Calculated properties

crystal, system, method, remark, log10 of an upper bound on the high-pressure rate constant in s⁻¹ at 200 °C, log10 of an upper bound on the high-pressure rate constant in s⁻¹ at 300 °C, log10 of an upper bound on the high-pressure rate constant in s⁻¹ at 400 °C
gas-phase reaction SnMe3(NHEt) → SnMe3 + NHEt, -, a collision-limit estimate on ωB97M-V//PBE0-D3(BJ), not checked against measurements, -13.2, -7.6, -3.7
the gas-phase reaction [GaCl2I]2 → 2 GaCl2I, -, a collision-limit estimate on ωB97M-V//PBE0-D3(BJ), not checked against measurements, 9.1, 10.9, 12.1
gas-phase reaction SiF3(NH2) → SiF2(NH2) + F, -, a collision-limit estimate on ωB97M(2)//PBE0-D3(BJ), not checked against measurements, -57.5, -44.4, -35.2
gas-phase reaction GeCl3(OCH2CF3) → GeCl3 + OCH2CF3, -, a collision-limit estimate on ωB97M-V//PBE0-D3(BJ), not checked against measurements, -18.6, -11.8, -7.1
the gas-phase reaction MoO2I2 → MoOI2 + O, -, a collision-limit estimate on r2SCAN-D4//PBE0-D3(BJ), not checked against measurements, -50.1, -38.2, -29.9
gas-phase reaction GaEt3(py) → GaEt3 + pyridine, py: pyridine, a collision-limit estimate on PBE0-D3(BJ), not checked against measurements, 9.8, 11.3, 12.3
gas-phase reaction Al(nPr)Cl2 → AlCl2 + nPr, -, a collision-limit estimate on ωB97M-V//PBE0-D3(BJ), not checked against measurements, -18.2, -11.6, -7.0
gas-phase reaction [ZnMe(OEt)]2 → 2 ZnMe(OEt), -, a collision-limit estimate on CCSD(T)//PBE0-D3(BJ), not checked against measurements, 0.5, 3.8, 6.1
gas-phase reaction AuMe(thf) → AuMe + THF, thf: tetrahydrofuran, a collision-limit estimate on ωB97M(2)//PBE0-D3(BJ), not checked against measurements, 7.1, 8.9, 10.2
gas-phase reaction Ti(NiPr2)(OMe)3 → Ti(OMe)3 + NiPr2, -, a collision-limit estimate on ωB97M-V//PBE0-D3(BJ), "not checked against measurements; unsure, as CCSD(T) disagrees", -8.8, -3.5, 0.3
gas-phase reaction Ge(CH2tBu)Cl3 → GeCl3 + CH2tBu, -, a collision-limit estimate on r2SCAN-D4//PBE0-D3(BJ), not checked against measurements, -11.5, -5.9, -2.0
gas-phase reaction Si(NMe2)3(SMe) → Si(NMe2)3 + SMe, -, a collision-limit estimate on PBE0-D3(BJ), not checked against measurements, -20.6, -13.6, -8.7
gas-phase reaction Ga(triaz)3 → Ga(triaz)2 + triaz, "triaz: 1,3-diisopropyltriazenido", a collision-limit estimate on PBE0-D3(BJ), not checked against measurements, -15.0, -8.4, -3.8
gas-phase reaction Rh(MeCp)(CO)2 → Rh(MeCp)(CO) + CO, -, a collision-limit estimate on ωB97M-V//PBE0-D3(BJ), not checked against measurements; a ground state's spin is unsure, -4.8, -0.9, 1.9
gas-phase reaction SnF3 → SnF2 + F, -, a collision-limit estimate on ωB97M-V//PBE0-D3(BJ), not checked against measurements, -11.6, -6.7, -3.3
gas-phase reaction Mo(CO)5(PMe3) → Mo(CO)5 + PMe3, -, a collision-limit estimate on PBE0-D3(BJ), not checked against measurements, -4.2, -0.3, 2.4
gas-phase reaction SnCl3(NHiPr) → SnCl3 + NHiPr, -, a collision-limit estimate on ωB97M-V//PBE0-D3(BJ), not checked against measurements, -10.7, -5.3, -1.5
gas-phase reaction [Ag(NEt2)]2 → 2 Ag(NEt2), -, a collision-limit estimate on PBE0-D3(BJ), not checked against measurements, -1.1, 2.7, 5.3
gas-phase reaction AlCl2(NHMe) → AlCl2 + NHMe, -, a collision-limit estimate on PBE0-D3(BJ), not checked against measurements, -24.5, -16.9, -11.6
gas-phase reaction Ti(NMe2)3(OSiH3) → Ti(NMe2)3 + OSiH3, -, a collision-limit estimate on r2SCAN-D4//PBE0-D3(BJ), not checked against measurements, -38.7, -28.6, -21.6
gas-phase reaction Mn(SiH3)(CO)5 → Mn(SiH3)(CO)4 + CO, -, a collision-limit estimate on ωB97M(2)//PBE0-D3(BJ), not checked against measurements, -6.4, -2.2, 0.8
gas-phase reaction LiMe → Li + Me, -, a collision-limit estimate on CCSD(T)//PBE0-D3(BJ), not checked against measurements, -6.2, -2.3, 0.3
gas-phase reaction TiCl3(Me-amd) → TiCl3 + Me-amd, "Me-amd: N,N'-dimethylacetamidinato", a collision-limit estimate on ωB97M-V//PBE0-D3(BJ), "not checked against measurements; unsure, as CCSD(T) disagrees", -16.5, -10.3, -6.0
gas-phase reaction SnMe3Et → SnMe2Et + Me, -, a collision-limit estimate on PBE0-D3(BJ), not checked against measurements, -13.0, -7.6, -3.7